First-principles data

Task: estimate the DFT-LDA result for Sn₂MgO₃ (C2/m).
Answer: mh* (harmonic average over directions) 1.258 mₑ

Task: estimate the r2SCAN meta-GGA result for Sn₃CuAgNi₇ (Imm2).
Answer: DOS within ~0.4 eV of EF 0.654 states/eV per atom

Q: What does TM give for PbTi₄SiN₂ (P2/m)?
A: The DOS within ~0.2 eV of EF is 0.544 states/eV per atom.

Q: What does r2SCAN+D3(BJ)-ATM+SOC give for La5Cd2Sn (I4/mcm) (-3.6% biaxial strain in the (001) plane, other dimensions held)?
A: The DOS within ~0.4 eV of EF is 1.143 states/eV per atom.

Task: estimate the TPSS result for PtSnS₃Te (P3m1) (uniaxial strain ∥ [112̄0]: +0.8%).
Answer: DOS within ~0.2 eV of EF 0.240 states/eV per atom

Task: estimate the HSE12 result for Ni₄ZrS₄ (I4̄2m).
Answer: cell volume per atom 16 Å3/atom

Task: estimate the PBEsol+DMFT result for V₂SnS₂Se₄ (C2/m).
Answer: largest paramagnetic-state d-shell local moment at long times 0.246 Bohr magnetons, largest instantaneous d-electron local moment 1.795 Bohr magnetons and mass enhancement factor 1.221

Q: What does HSE06+D3(BJ) give for ZrHf₂Se₃Te₃ (P3m1)?
A: The computed band gap is 0.0 eV.

Task: estimate the PET-OMat-S (machine-learned potential) result for Al₈Pt₃CoRu₄ (I4/mmm).
Answer: elastic constant C44 112.9 GPa, isotropic Poisson ratio (VRH) 0.266, longitudinal wave speed cL in a polycrystal 5.859 km/s, transverse elastic wave velocity in the polycrystal 3.310 km/s and ΘD (elastic) 459.4 K

Task: estimate the WC result for Ag₅Ni₃ (Cmmm) (FM spin arrangement).
Answer: DOS within ~0.4 eV of EF 1.226 states/eV per atom and maximum local spin moment 0.270 Bohr magnetons

Q: What does MACE-MPA-0 (machine-learned potential) give for Ag₄ScCa₂Ge₃ (P4̄m2) (lattice fixed to that of Ca₂ScPd₄Ge₃)?
A: The elastic constant C44 is 14.20 GPa, the isotropic Poisson ratio (VRH) is 0.404, the longitudinal wave speed cL in a polycrystal is 4.358 km/s, the transverse elastic wave velocity in the polycrystal is 1.752 km/s and the ΘD (elastic) is 218.7 K.

Task: estimate the LAK result for TaNi4Al5 (P4/mmm) (+1.5% biaxial strain in the (001) plane, other dimensions held).
Answer: DOS within ~0.2 eV of EF 0.408 states/eV per atom

Task: estimate the vdW-DF3-opt2 result for InFeRuNb (F4̄3m).
Answer: compression modulus 214 GPa

Q: What does r2SCAN meta-GGA give for Pd₂Ti (I4/mmm) (uniaxial strain ∥ [100]: -1.5%)?
A: The cell volume per atom is 15 Å3/atom.

Task: estimate the QSGW result for ordered Hf₀.₅Ti₀.₅O₂ (Pm).
Answer: computed minimum direct band gap 5.014 eV

Q: What does r2SCAN meta-GGA give for ordered Nb₃Ga₀.₅Al₀.₅ (P6̄m2)?
A: The cell volume per atom is 17 Å3/atom.